Calculated properties

[DFT-PBE] monoclinic Ca2YInTe5 (P2_1, monoclinic): mean distance from the Ca site to its 8 nearest neighbours = 3.450 Å